Formula; Space group; Theory; Density of states within about 0.2 eV of the Fermi energy [states/eV per atom]
Nb2CuCS2; P3m1; DFT-LDA; 0.278